First-principles data

Crystal & Space group & System & Method & Remark & Result \\
\hline
La3AgGeTe7 & P63 & at 300 K & r2SCAN+rVV10 & - & frequency at 50% cumulative lattice thermal conductivity 25 cm-1; frequency at 90% cumulative lattice thermal conductivity 64 cm-1 \\
MgWTe₃O₁₂ & #3 & - & r²SCAN & has imaginary modes & ion-clamped dielectric constant 4.43; RI 2.10; optical birefringence 0.350; below-bandgap Fresnel reflectance 0.126; α_e 29.4 Å³ per formula unit; highest polar LO phonon frequency 893 cm-1 \\
YScWO₆ & #163 & - & r²SCAN & - & enthalpy of formation -3.23 eV/atom \\
BiScTeO₆ & #163 & electron transport & r2SCAN with spin–orbit coupling & - & maximum S²σ/τ at room temperature 12 ×10¹⁰ W/(m K² s); maximum S²σ/τ at 600 K 24 ×10¹⁰ W/(m K² s); maximum S²σ/τ at 900 K 30 ×10¹⁰ W/(m K² s) \\